First-principles data

r2SCAN+rVV10 gives KAg2SbSe4 (space group I-42m) a formation enthalpy of -0.43 eV per atom.

r2SCAN meta-GGA predicts that LaNiPt (space group P-6m2) has a formation enthalpy of -0.79 eV per atom.

r2SCAN meta-GGA gives Ti6PtAl2 (space group P-62m) a formation enthalpy of -0.46 eV per atom.

r2SCAN+rVV10 predicts that K7AuH5 (space group Cmcm) has a formation enthalpy of -0.23 eV per atom.

r2SCAN meta-GGA gives Ba3Au2 (space group P-3m1) a formation enthalpy of -0.64 eV per atom.

r2SCAN meta-GGA predicts that SrAc2H4S2 (space group I4/mmm) has a formation enthalpy of -1.42 eV per atom.

r2SCAN+rVV10 predicts that Ni2AsSe3 (space group P-3m1) has a formation enthalpy of -0.27 eV per atom.

r2SCAN meta-GGA predicts that Ca3Au2Zn3 (space group Cmcm) has a formation enthalpy of -0.55 eV per atom.